Relaxed structures from a DFT study of Sn on S's site in Ge4SeS3 (P-1)

They can include metastable forms and reference structures, such as a clean host or a free molecule. Learned potentials proposed many of the starting structures, and made any amorphous part.

A periodic cell (Ge32S23Se8Sn, charge +2), relaxed in DD-RSH-CAM:
64
Lattice="2.3529 -11.3034 -0.0003 -11.5463 -0.0593 -0.0006 -3.515 2.8268 -10.6645" pbc="T T T"
Ge -12.553 -7.434 -9.403
Ge -6.854 -7.356 -9.415
Ge -8.012 -1.811 -9.411
Ge -2.216 -1.8 -9.433
Ge -11.389 1.011 -9.402
Ge -5.604 0.96 -9.359
Ge -10.319 -4.635 -9.336
Ge -4.541 -4.607 -9.337
S -13.785 0.574 -9.158
S -9.198 -7.855 -9.099
S -3.364 -7.904 -9.066
S -6.939 -4.962 -9.062
S -10.391 -2.218 -9.07
S -4.61 -2.201 -9.11
S -8.022 0.616 -9.111
S -12.708 -5.043 -9.013
Se -6.335 -7.785 -6.96
S -9.785 -5.033 -6.996
S -4.019 -4.997 -6.999
S -10.902 0.621 -7.042
S -5.072 0.612 -7.029
Se -0.558 -7.82 -6.934
Se -7.512 -2.11 -6.914
Se -1.75 -2.1 -6.916
Ge -2.69 0.942 -6.801
Ge -8.544 0.981 -6.796
Ge -9.599 -7.429 -6.711
Ge -3.837 -7.381 -6.713
Ge -7.42 -4.646 -6.681
Ge -1.655 -4.624 -6.66
Ge -10.767 -1.783 -6.719
Ge -4.982 -1.784 -6.727
Ge -4.854 -9.294 -4.212
Ge -2.092 -6.55 -4.132
Ge -7.803 -6.75 -3.959
Ge -11.118 -3.907 -4.005
Ge -5.352 -3.761 -4.028
Ge -8.853 -1.103 -3.984
Ge -9.978 -9.599 -3.836
Se -11.112 -6.475 -3.778
Se -5.279 -6.309 -3.755
Ge -2.954 -1.07 -3.837
Se -6.206 -0.42 -3.792
S -8.744 -3.486 -3.704
S -2.946 -3.483 -3.717
Se -11.992 -0.805 -3.712
S -7.6 -9.164 -3.61
Sn -2.128 -9.402 -3.352
S -4.547 -9.077 -1.772
S -2.385 -6.347 -1.734
S -5.826 -3.462 -1.663
S -8.186 -6.294 -1.618
S 0 -3.565 -1.615
S -9.139 -0.732 -1.592
S 1.247 -9.166 -1.482
S -3.297 -0.892 -1.45
Ge -4.728 -6.691 -1.275
Ge 1.002 -6.702 -1.259
Ge -8.235 -3.867 -1.347
Ge -2.401 -3.922 -1.34
Ge -6.942 -9.65 -1.24
Ge -11.518 -1.22 -1.188
Ge -5.777 -1.081 -1.249
Ge -0.948 -9.861 -0.823

A periodic cell (Ge32S23Se8Sn), relaxed in DD-RSH-CAM:
64
Lattice="2.3529 -11.3034 -0.0003 -11.5463 -0.0593 -0.0006 -3.515 2.8268 -10.6645" pbc="T T T"
Ge -8.057 -1.784 -9.473
Ge -12.578 -7.457 -9.399
Ge -6.829 -7.428 -9.431
Ge -10.294 -4.641 -9.374
Ge -4.5 -4.63 -9.36
Ge -2.28 -1.755 -9.439
Ge -11.485 1.03 -9.391
Ge -5.675 1.003 -9.375
S -9.21 -7.856 -9.075
S -12.681 -5.035 -9.088
S -6.887 -5.034 -9.089
S -10.421 -2.217 -9.086
S -4.645 -2.205 -9.1
S -13.891 0.616 -9.14
S -8.092 0.629 -9.126
S -3.387 -7.882 -9.033
Se -6.312 -7.823 -6.955
S -9.752 -5.057 -7.011
S -3.969 -5.022 -7.009
Se -7.539 -2.164 -6.97
S -10.998 0.633 -7.048
S -5.16 0.6 -7.021
Se -0.563 -7.793 -6.886
Se -1.797 -2.092 -6.944
Ge -8.596 0.943 -6.75
Ge -2.766 0.953 -6.779
Ge -9.585 -7.443 -6.691
Ge -3.807 -7.412 -6.67
Ge -7.384 -4.683 -6.718
Ge -1.596 -4.635 -6.695
Ge -10.833 -1.758 -6.726
Ge -5.027 -1.804 -6.724
Ge -4.332 -9.708 -4.256
Ge -7.709 -6.776 -3.971
Ge -1.878 -6.48 -4.045
Ge -11.069 -3.907 -3.962
Ge -5.357 -3.839 -3.982
Ge -8.832 -1.173 -3.979
Se -5.174 -6.388 -3.79
Ge -3.158 -0.959 -3.787
Se -6.343 -0.847 -3.751
Ge -10.053 -9.524 -3.744
S -7.645 -9.167 -3.665
Se -10.909 -6.389 -3.71
S -3.021 -3.38 -3.664
Se -12.179 -0.723 -3.715
Sn -1.785 -9.125 -3.61
S -8.725 -3.54 -3.644
S -4.535 -9.202 -1.831
S -2.323 -6.237 -1.665
S -8.072 -6.34 -1.593
S -5.805 -3.546 -1.587
S -0.059 -3.47 -1.605
S -9.246 -0.691 -1.615
Ge -6.931 -9.586 -1.354
S 1.245 -9.151 -1.402
S -3.435 -0.744 -1.425
Ge -4.655 -6.799 -1.339
Ge -8.187 -3.927 -1.287
Ge -2.472 -3.847 -1.316
Ge -10.427 -6.747 -1.196
Ge -11.612 -1.14 -1.232
Ge -5.863 -1.133 -1.203
Ge -1.068 -9.674 -1.021

A periodic cell (Ge32S23Se8Sn, charge -1, net moment 1 μB), relaxed in DD-RSH-CAM:
64
Lattice="2.3529 -11.3034 -0.0003 -11.5463 -0.0593 -0.0006 -3.515 2.8268 -10.6645" pbc="T T T"
Ge -1.068 -7.387 -9.454
Ge -8.051 -1.785 -9.454
Ge -6.825 -7.448 -9.448
Ge -10.3 -4.634 -9.393
Ge -4.488 -4.63 -9.394
Ge -2.296 -1.705 -9.436
Ge -11.524 1.016 -9.381
Ge -5.684 1.016 -9.386
S -9.214 -7.868 -9.081
S -12.68 -5.021 -9.107
S -6.872 -5.044 -9.098
S -10.418 -2.217 -9.079
S -4.656 -2.19 -9.092
S -13.907 0.634 -9.085
S -8.091 0.619 -9.101
S -3.417 -7.871 -9.046
Se -6.316 -7.819 -6.952
S -9.736 -5.05 -7.032
S -3.96 -5.027 -7.022
Se -7.539 -2.167 -6.952
S -10.98 0.626 -7.037
S -5.206 0.621 -7.017
Se -0.579 -7.724 -6.947
Se -1.802 -2.084 -6.946
Ge -9.599 -7.44 -6.709
Ge -3.798 -7.418 -6.677
Ge -7.372 -4.689 -6.728
Ge -1.596 -4.629 -6.691
Ge -10.843 -1.758 -6.712
Ge -5.027 -1.779 -6.719
Ge -8.583 0.951 -6.712
Ge -2.86 1.046 -6.625
Ge -4.322 -9.654 -4.141
Ge -1.845 -6.55 -4.056
Ge -7.665 -6.809 -3.97
Ge -11.07 -3.904 -3.953
Ge -5.316 -3.869 -3.96
Ge -8.852 -1.158 -3.945
Ge -10.033 -9.496 -3.817
Sn -1.678 -9.22 -3.827
Se -5.138 -6.414 -3.765
Ge -3.171 -1.001 -3.809
S -7.586 -9.185 -3.653
Se -10.883 -6.377 -3.723
Se -6.375 -0.827 -3.733
Se -12.205 -0.706 -3.717
S -8.725 -3.531 -3.636
S -2.987 -3.442 -3.627
S -4.592 -9.22 -1.724
S -2.276 -6.292 -1.662
S -8.044 -6.346 -1.595
S -5.798 -3.553 -1.58
S -0.052 -3.469 -1.595
S -9.271 -0.692 -1.588
S 1.226 -9.143 -1.454
S -3.462 -0.731 -1.442
Ge -6.969 -9.564 -1.331
Ge -4.619 -6.815 -1.303
Ge -8.178 -3.935 -1.286
Ge -2.451 -3.9 -1.296
Ge -1.138 -9.612 -1.182
Ge -10.407 -6.763 -1.209
Ge -11.633 -1.134 -1.225
Ge -5.861 -1.136 -1.208

A periodic cell (Ge32S23Se8Sn, charge -2), relaxed in DD-RSH-CAM with forces of up to 0.21 eV/Å left:
64
Lattice="2.3529 -11.3034 -0.0003 -11.5463 -0.0593 -0.0006 -3.515 2.8268 -10.6645" pbc="T T T"
Ge -6.834 -7.473 -9.456
Ge -2.277 -1.671 -9.491
Ge -1.045 -7.439 -9.431
Ge -10.293 -4.65 -9.422
Ge -4.475 -4.62 -9.417
Ge -8.021 -1.796 -9.441
Ge -11.544 0.98 -9.449
Ge -5.612 0.976 -9.325
S -13.869 0.613 -9.204
S -9.225 -7.893 -9.109
S -12.661 -5.052 -9.143
S -6.857 -5.056 -9.119
S -10.394 -2.237 -9.104
S -4.651 -2.168 -9.102
S -8.041 0.599 -9.105
S -3.399 -7.902 -9.044
S -9.711 -5.055 -7.067
S -10.931 0.602 -7.09
Se -6.3 -7.843 -6.959
S -3.937 -5.035 -7.047
Se -7.519 -2.193 -6.951
Se -1.783 -2.095 -6.997
S -5.228 0.625 -6.957
Se -0.579 -7.668 -6.931
Ge -9.613 -7.458 -6.751
Ge -7.353 -4.711 -6.753
Ge -3.777 -7.427 -6.696
Ge -1.569 -4.626 -6.716
Ge -10.838 -1.764 -6.737
Ge -4.995 -1.753 -6.735
Ge -8.553 0.919 -6.722
Ge -2.966 1.167 -6.125
Ge -4.415 -9.597 -4.035
Ge -7.674 -6.804 -3.984
Ge -1.862 -6.495 -4.034
Ge -11.074 -3.92 -3.974
Ge -5.334 -3.851 -3.962
Ge -10.017 -9.518 -3.877
Ge -8.856 -1.149 -3.948
Sn -1.779 -9.165 -3.845
Se -5.139 -6.4 -3.765
Ge -3.148 -1.026 -3.829
S -7.601 -9.182 -3.667
Se -10.883 -6.39 -3.728
Se -6.387 -0.791 -3.722
Se -12.188 -0.723 -3.696
S -8.732 -3.524 -3.626
S -3.005 -3.436 -3.617
S -4.682 -9.192 -1.635
S -8.032 -6.354 -1.604
S -2.293 -6.26 -1.644
S -5.795 -3.553 -1.583
S -0.047 -3.505 -1.616
S -9.259 -0.674 -1.595
S 1.203 -9.174 -1.509
S -3.472 -0.702 -1.472
Ge -7.054 -9.541 -1.318
Ge -4.649 -6.775 -1.291
Ge -8.172 -3.941 -1.277
Ge -2.44 -3.872 -1.274
Ge -1.184 -9.574 -1.212
Ge -10.397 -6.805 -1.208
Ge -11.596 -1.175 -1.169
Ge -5.852 -1.13 -1.214

A periodic cell (Ge32S23Se8Sn, charge +1, net moment 3 μB), relaxed in DD-RSH-CAM:
64
Lattice="2.3529 -11.3034 -0.0003 -11.5463 -0.0593 -0.0006 -3.515 2.8268 -10.6645" pbc="T T T"
Ge -1.084 -7.389 -9.455
Ge -6.833 -7.414 -9.435
Ge -10.303 -4.645 -9.369
Ge -4.53 -4.614 -9.386
Ge -8.032 -1.788 -9.422
Ge -2.245 -1.778 -9.437
Ge -11.418 0.992 -9.38
Ge -5.677 1.019 -9.379
S -13.816 0.582 -9.153
S -9.19 -7.888 -9.091
S -3.434 -7.859 -9.089
S -12.692 -5.046 -9.051
S -6.914 -5.007 -9.082
S -10.402 -2.228 -9.074
S -4.632 -2.193 -9.106
S -8.062 0.629 -9.054
Se -6.339 -7.793 -6.955
Se -0.558 -7.793 -6.971
S -9.758 -5.054 -7.027
S -4.006 -5.009 -7.036
S -10.911 0.6 -7.012
S -5.113 0.625 -7.04
Se -7.527 -2.143 -6.935
Se -1.764 -2.11 -6.922
Ge -2.74 0.975 -6.779
Ge -9.592 -7.447 -6.721
Ge -3.823 -7.401 -6.732
Ge -7.395 -4.672 -6.707
Ge -1.654 -4.639 -6.686
Ge -10.784 -1.801 -6.707
Ge -5.003 -1.776 -6.733
Ge -8.55 0.99 -6.7
Ge -4.355 -9.597 -3.999
Sn -1.598 -9.28 -4.01
Ge -7.691 -6.795 -3.973
Ge -1.897 -6.519 -3.974
Ge -11.078 -3.872 -3.961
Ge -5.324 -3.853 -3.976
Ge -8.89 -1.157 -3.962
Ge -9.909 -9.555 -3.886
Ge -3.078 -1.078 -3.864
Se -5.178 -6.388 -3.757
Se -6.395 -0.743 -3.752
S -7.526 -9.196 -3.652
Se -10.963 -6.389 -3.745
S -8.728 -3.529 -3.654
S -2.952 -3.487 -3.655
Se -12.134 -0.761 -3.717
S -4.606 -9.186 -1.659
S -8.082 -6.349 -1.604
S -2.311 -6.289 -1.63
S -5.8 -3.518 -1.605
S -0.019 -3.507 -1.589
S -9.241 -0.716 -1.59
S 1.216 -9.152 -1.513
S -3.453 -0.723 -1.495
Ge -6.992 -9.604 -1.288
Ge -4.677 -6.758 -1.272
Ge -8.186 -3.928 -1.299
Ge -2.414 -3.878 -1.279
Ge -1.142 -9.624 -1.197
Ge -10.439 -6.773 -1.221
Ge -11.591 -1.164 -1.194
Ge -5.863 -1.115 -1.222

A periodic cell (Ge32S23Se8Sn, charge +1, net moment 1 μB), relaxed in DD-RSH-CAM:
64
Lattice="2.3529 -11.3034 -0.0003 -11.5463 -0.0593 -0.0006 -3.515 2.8268 -10.6645" pbc="T T T"
Ge -8.055 -1.797 -9.467
Ge -6.849 -7.399 -9.443
Ge -1.047 -7.405 -9.38
Ge -4.537 -4.617 -9.376
Ge -2.254 -1.789 -9.428
Ge -11.442 1.01 -9.395
Ge -5.687 1.011 -9.409
Ge -10.295 -4.66 -9.348
S -13.851 0.58 -9.163
S -8.096 0.629 -9.156
S -9.205 -7.869 -9.069
S -3.404 -7.87 -9.067
S -6.924 -5.006 -9.085
S -10.419 -2.238 -9.081
S -4.635 -2.207 -9.109
S -12.683 -5.062 -9.011
S -5.143 0.605 -7.062
Se -6.335 -7.814 -6.979
S -9.764 -5.068 -6.996
S -4.016 -5.017 -7.027
Se -7.549 -2.15 -6.965
S -10.973 0.614 -7.046
Se -0.56 -7.846 -6.877
Se -1.785 -2.119 -6.912
Ge -2.749 0.912 -6.813
Ge -8.584 0.951 -6.787
Ge -9.582 -7.459 -6.682
Ge -3.832 -7.412 -6.712
Ge -7.397 -4.671 -6.703
Ge -1.667 -4.648 -6.657
Ge -10.809 -1.782 -6.718
Ge -5.038 -1.788 -6.732
Ge -4.43 -9.645 -4.259
Ge -7.695 -6.787 -3.967
Ge -1.832 -6.524 -3.966
Ge -11.043 -3.861 -3.961
Ge -5.333 -3.828 -3.99
Ge -8.823 -1.168 -3.994
Ge -10.008 -9.526 -3.782
Sn -1.785 -9.268 -3.76
Se -5.171 -6.371 -3.777
Ge -3.066 -1.006 -3.809
Se -6.336 -0.787 -3.785
S -7.609 -9.176 -3.656
Se -10.913 -6.37 -3.714
S -2.964 -3.423 -3.679
Se -12.125 -0.733 -3.703
S -8.697 -3.537 -3.647
S -4.516 -9.197 -1.833
S -8.067 -6.346 -1.584
S -2.301 -6.253 -1.64
S -5.783 -3.523 -1.611
S -0.012 -3.494 -1.594
S -9.204 -0.71 -1.615
S -3.422 -0.714 -1.461
S 1.246 -9.132 -1.429
Ge -6.903 -9.61 -1.341
Ge -4.656 -6.808 -1.322
Ge -8.158 -3.925 -1.29
Ge -2.422 -3.845 -1.303
Ge -10.417 -6.728 -1.188
Ge -11.561 -1.156 -1.198
Ge -5.852 -1.106 -1.233
Ge -1.056 -9.62 -1.077
